First-principles data

At the r²SCAN level, the (10-10) surface of Fe3InSi2 [P6/mmm] shows a surface energy of 1.56 J/m2.
According to PBEsol, for the best-conducting or the mean polarisation, Ti2CN [Imma] (wavelength: 633, thickness: 10) (remark: above a zero of ε1 at 1.73 eV that is too damped to count) has an energy of the lowest plasmon for the best-conducting or the mean polarisation of 12.01 eV.
According to r²SCAN, MoIr2 [Pnma] has a shear modulus of 200 GPa and a Young's modulus of 503 GPa.
According to r²SCAN, Hf6PtSb2 [P-62m] has a net magnetic moment of 0.00 μB/atom.
At the r2SCAN+rVV10 level, Y2Se5 [Cmcm] shows a formation energy of -1.57 eV/atom.
At the r2SCAN+rVV10 level, Ta4MoC4 [I4/m] shows a volume of 11.8 Å³/atom.
According to r2SCAN+rVV10, AuInTe2 [C2/c] has a net magnetic moment of 0.00 μB/atom.
According to r²SCAN, Sr3ReN4 [Fmm2] has a density of 6.10 g/cm³, an energy above competing phases of 144 meV/atom, a cohesive energy of 4.81 eV/atom and a states at Fermi level of 0.41 per eV per atom.
According to Boltzmann equation in r2SCAN+U, double perovskite La2NiTiO6 has a share of the lattice thermal conductivity that is tunnelling between modes at 300 K by the Boltzmann equation in r2SCAN+U of 10.65 % and a mean width of the phonons, as a share of their frequency, in r2SCAN+U at 300 K of 2.9 %.
According to HSE, alpha-Ga2O3 [R-3c] has a computed least direct gap of 4.89 eV, a density of 6.47 g/cm³ and an energy above competing phases of 29 meV/atom. As measured, it has a smallest direct gap of 5.3 eV (α (corundum)) and a density of 6.44 g/cm³ (corundum, calculated from unit cell).
At the HSE level, Ca2Ga2SiO6(OH)2 [I-42m] shows a computed band gap of 5.54 eV.
At the r²SCAN level, the (001) surface of Sr2LaSi4 [Immm] shows a work function of 1.98 eV.
According to phonons at Γ and the response to a field (r2SCAN+rVV10), Bi3InTe6 [R3m] has a static permittivity, as AMSET was given it of 75.7 and a polar phonon's effective energy of 14 meV.
According to r²SCAN, Heusler Ru2FeSi has a bulk modulus of 270 GPa.
According to r2SCAN+U, with HSE06's ε∞, LiCrP2O7 [C2] has a highest vibration at Γ, with the longitudinal shift of 1281 cm⁻¹.
At the r²SCAN level, Hf2CN [R-3m] shows a phonon-limited resistivity at 300 K along the best direction in r2SCAN of 10.61 μΩ cm.